crystal & space group & theory & result \\
\hline
NaGeVO5 & C2/c & PBE+U & lattice constant a 6.731 angstrom; b-axis length 8.849 angstrom; c lattice constant 7.166 angstrom; lattice angle β of the conventional cell 114.9 deg \\
ordered Ge0.5Si0.5C & P-6m2 & rev-vdW-DF2 & lattice constant a 3.168 angstrom; c lattice constant 6.931 angstrom; volumetric mass density 3.438 g cm⁻³; mean NN distance 1.829 angstrom \\